At the r²SCAN+rVV10 with HSE06 band edges level, a Mo(110) coating on β-silicon nitride-type Si3N4(0001) shows a Schottky barrier to the conduction band of 3.68 eV.
At the DFT (r2SCAN) level, a LaTe contact on α-Ga2O3(0001) shows an interface energy per unit area of -2.62 J/m2.
According to DFT (r2SCAN), Si replacing Al or Ga at the interface of AlN grown on GaN(0001) (2.85×10¹⁴ per cm²) has an energy at the Ga site in bulk GaN relative to the main interface site of -0.24 eV, an energy on the Ga site in the fifth atomic layer of GaN relative to the main interface site of -0.11 eV, a site energy for Ga-site substitution in the third atomic plane of GaN (referenced to the main interfacial site) of 0.00 eV, an energy on the Ga site in the first atomic layer of GaN relative to the main interface site of 0.13 eV, a solute energy relative to the main interface site (substituted for Al, second atomic layer on the AlN side) of 0.46 eV and an energy at the Al site in bulk AlN relative to the main interface site of 0.51 eV.
At the DFT (r2SCAN) level, CuSc on a-Al2O3 (remark: a learned potential made the glass) shows a work function of the metal surface exposed by separating the interface of 3.076 eV and a work of adhesion W_ad for rigid separation of 3.621 J/m2.